Simulation summary

At the r2SCAN+rVV10 with HSE06 band edges level, a Sb vacancy defect in monoclinic ordered CdSnSb₀.₅P₁.₅ [C2] (remark: further charges may be stable) shows a transition level above valence band (0/-1) of 0.24 eV and a transition level below conduction band (0/-1) of 0.56 eV. According to r²SCAN, tetragonal MgY₂Ge₂ [P4/mbm] has a nearest neighbours (Ge–Ge) of 2.52 Å, a nearest neighbours (Mg–Ge) of 2.88 Å and a nearest neighbours (Y–Ge) of 2.95 Å. According to r²SCAN, a Zn vacancy defect paired with a Zn vacancy defect in monoclinic InGaZnO₄ (IGZO) [P2/m] (an ordered alloy) (remark: v_Zn–v_Zn(-4) may not be converged; v_Zn–v_Zn can rearrange into a lower defect) has a binding energy (positive if they attract) (v_Zn(-2) + v_Zn(-2) → v_Zn–v_Zn(-4)) of -1.32 eV. According to r²SCAN, the (101) surface of tetragonal Sc₅BSe₄ [I4/m] (terminated by a half-occupied layer of Sc over Se) has a work function of 3.33 eV. At the r2SCAN+rVV10 with HSE06 band edges level, a La-for-Ba substitution in orthorhombic GaYBa₂Te₅ [Cmc2₁] (site 4a at 0 0.13 0.36, in the growth that favours it most) shows a formation energy with Fermi level in mid gap of -0.26 eV. At the r2SCAN+rVV10 level, the (10-1) surface of C10H14N2O8P2Zn2 [P21/c] (ending in H over O (out of HO2), 2 H, half a plane of H and HO2, from the bulk band edges) shows an electron affinity of 3.42 eV. According to r²SCAN, a random alloy of Zr0.375Hf0.625O2 [P21/c] has a volume of 11.6 Å³/atom. According to HSE, a Se antisite on the Zn site in zinc-blende ZnSe has a transition level above valence band (+2/+1) of 0.27 eV, a transition level below conduction band (+2/+1) of 2.15 eV, a transition level above valence band (+1/0) of 0.64 eV, a transition level below conduction band (+1/0) of 1.77 eV, a transition level above valence band (0/-1) of 1.89 eV and a transition level below conduction band (0/-1) of 0.52 eV. According to HSE, Sb on Ge's site in chalcopyrite ZnGeP2 [I-42d] has a transition level above valence band (+1/0) of 1.60 eV, a transition level below conduction band (+1/0) of 0.29 eV, a transition level above valence band (0/-1) of 1.78 eV and a transition level below conduction band (0/-1) of 0.11 eV. At the r²SCAN level, orthorhombic Cu₂AgPS₄ [Pmn2₁] shows an energy above hull of 0.0 meV/atom, a cohesive energy of 3.57 eV/atom and a density of 4.43 g/cm³. At the r2SCAN with HSE06 band edges level, a Mg antisite on the Ag site in tetragonal InMg₂AgS₄ [I-42m] (remark: further charges may be stable) shows a unpaired electrons (charge +1) of 0.00 and a unpaired electrons (charge 0) of 1. At the r²SCAN level, the (010) surface of orthorhombic ZnMgLa₂S₅ [Cmc2₁] (terminated by S over S) shows a tensile surface stress averaged over directions of 0.9 N/m.